Simulation summary

Within r2SCAN+rVV10, the reaction Si2Cl6 → SiCl3* + SiCl3* (dissociative adsorption; SiCl3 = trichlorosilyl) on clean Si(100) p(2×2) with buckled dimers (simulation box cross-sectional area: 1.18 nm2) is found to have a zero-point correction to the reaction energy (from the separated reactants to the product) of 0.04 eV.